{"formula": "NO adlayer on the Ni/Si-terminated NiSi(010) surface (b < a < c)", "case": "surface cell area 1.16 nm²", "xc": "optB88-vdW//rev-vdW-DF2", "remark": "not checked against measurements", "mean adsorption energy per adsorbate (negative if bound) (0.9 per nm²) [eV]": -2.62, "mean adsorption energy per adsorbate (negative if bound) (3.5 per nm²) [eV]": -2.66, "mean adsorption energy per adsorbate (negative if bound) (4.3 per nm²) [eV]": -2.52, "mean adsorption energy per adsorbate (negative if bound) (5.2 per nm²) [eV]": -2.37, "mean adsorption energy per adsorbate (negative if bound) (6.9 per nm²) [eV]": -2.14}
{"formula": "NH₃(ads) on Ir(111)", "case": "surface cell area 1.03 nm²", "xc": "r2SCAN+rVV10//rev-vdW-DF2", "mean adsorption energy per adsorbate (negative if bound) (1.0 per nm²) [eV]": -1.47, "mean adsorption energy per adsorbate (negative if bound) (1.9 per nm²) [eV]": -1.37, "mean adsorption energy per adsorbate (negative if bound) (2.9 per nm²) [eV]": -1.27, "mean adsorption energy per adsorbate (negative if bound) (3.9 per nm²) [eV]": -1.20, "mean adsorption energy per adsorbate (negative if bound) (4.8 per nm²) [eV]": -1.03, "mean adsorption energy per adsorbate (negative if bound) (5.8 per nm²) [eV]": -0.94}
{"formula": "CH₃ adlayer on the Al-terminated θ-CuAl₂(001) surface", "case": "surface cell area 1.46 nm²", "xc": "rev-vdW-DF2", "remark": "not checked against measurements; at best metastable in rev-vdW-DF2; may be far too high, as forms that rebuild the surface were set aside", "mean adsorption energy per adsorbate (negative if bound) (10.9 per nm²) [eV]": -1.79}
{"formula": "cyclohexa-1,3-diene on the Ru(0001) surface", "case": "1.59 nm² cell, chd: 1,3-cyclohexadiene", "xc": "rev-vdW-DF2", "remark": "not checked against measurements; lies above a mixture of thinner and denser layers in rev-vdW-DF2", "mean adsorption energy per adsorbate (negative if bound) (3.1 per nm²) [eV]": -1.62}
{"formula": "CH₃ adlayer on Al-terminated Al₃Ti(110)", "case": "surface cell area 1.4 nm²", "xc": "optB88-vdW//rev-vdW-DF2", "remark": "not checked against measurements; at best metastable in rev-vdW-DF2", "mean adsorption energy per adsorbate (negative if bound) (7.1 per nm²) [eV]": -1.92, "mean adsorption energy per adsorbate (negative if bound) (8.6 per nm²) [eV]": -1.85, "mean adsorption energy per adsorbate (negative if bound) (10.0 per nm²) [eV]": -1.76}
{"formula": "N(CH₃)₃(ads) on Rh(111)", "case": "surface cell area 1.01 nm²", "xc": "optB88-vdW//rev-vdW-DF2", "mean adsorption energy per adsorbate (negative if bound) (1.0 per nm²) [eV]": -1.40, "mean adsorption energy per adsorbate (negative if bound) (2.0 per nm²) [eV]": -1.22, "mean adsorption energy per adsorbate (negative if bound) (3.0 per nm²) [eV]": -1.06}
{"formula": "surface-bound CH₃ on the mixed Al/Co-terminated (110) plane of CoAl", "case": "surface cell area 0.91 nm²", "xc": "optB88-vdW//rev-vdW-DF2", "remark": "not checked against measurements; a forced packing, past saturation; the program warned about an electronic state", "mean adsorption energy per adsorbate (negative if bound) (12.1 per nm²) [eV]": -1.31}
{"formula": "CO(ads) on Pt(111)", "case": "surface cell area 1.29 nm²", "xc": "RPBE//rev-vdW-DF2", "mean adsorption energy per adsorbate (negative if bound) (0.8 per nm²) [eV]": -1.41, "mean adsorption energy per adsorbate (negative if bound) (2.3 per nm²) [eV]": -1.36, "mean adsorption energy per adsorbate (negative if bound) (4.7 per nm²) [eV]": -1.31, "mean adsorption energy per adsorbate (negative if bound) (7.0 per nm²) [eV]": -1.25, "mean adsorption energy per adsorbate (negative if bound) (9.3 per nm²) [eV]": -1.10, "mean adsorption energy per adsorbate (negative if bound) (11.7 per nm²) [eV]": -0.83}
{"formula": "NH₃(ads) on Cu(111)", "case": "surface cell area 0.9 nm²", "xc": "RPBE//rev-vdW-DF2", "remark": "at best metastable in rev-vdW-DF2", "mean adsorption energy per adsorbate (negative if bound) (5.5 per nm²) [eV]": 0.11}
{"formula": "adlayer of tmeda on Si-terminated CoSi2(111)", "case": "1.12 nm² cell, tmeda: tetramethylethylenediamine", "xc": "rev-vdW-DF2", "remark": "not checked against measurements", "mean adsorption energy per adsorbate (negative if bound) (0.9 per nm²) [eV]": -1.64, "mean adsorption energy per adsorbate (negative if bound) (1.8 per nm²) [eV]": -1.30, "mean adsorption energy per adsorbate (negative if bound) (2.7 per nm²) [eV]": -1.26}
{"formula": "CH₃ adlayer/ε-TaN(101̄1) (N-terminated)", "case": "surface cell area 1.12 nm²", "xc": "RPBE//rev-vdW-DF2", "remark": "not checked against measurements; a forced packing, past saturation", "mean adsorption energy per adsorbate (negative if bound) (11.6 per nm²) [eV]": -1.09, "mean adsorption energy per adsorbate (negative if bound) (12.5 per nm²) [eV]": -0.86, "mean adsorption energy per adsorbate (negative if bound) (13.4 per nm²) [eV]": -0.58}
{"formula": "CH₃-covered Al-terminated γ-TiAl(110)", "case": "surface cell area 1.37 nm²", "xc": "optB88-vdW//rev-vdW-DF2", "remark": "not checked against measurements; the surface itself rearranges", "mean adsorption energy per adsorbate (negative if bound) (2.9 per nm²) [eV]": -1.98, "mean adsorption energy per adsorbate (negative if bound) (5.8 per nm²) [eV]": -2.01, "mean adsorption energy per adsorbate (negative if bound) (7.3 per nm²) [eV]": -1.98, "mean adsorption energy per adsorbate (negative if bound) (10.2 per nm²) [eV]": -1.90}